* Ti4WC5 (R-3m), +1.6% biaxial strain in the (0001) plane: GFN1-xTB (tight binding) ΔE vs. the undeformed cell 7.237 meV/atom, average in-plane normal stress (+ tensile, − compressive) 7.411 GPa